DFT results

Formula, Space group, Case, Functional, Remark, Result
ordered Ag2Te0.5SeS1.5, No. 12, -, r2SCAN, -, average distance from Se to its 6 nearest neighbors 2.768 Å; average distance from S to its 6 nearest neighbors 2.709 Å
(10-11) Sn4Ni2Pd surface, No. 166, 10.6 Å film, HISS, doubtful: it includes the strain energy of another functional's geometry, surface energy γ 1.01 J m-2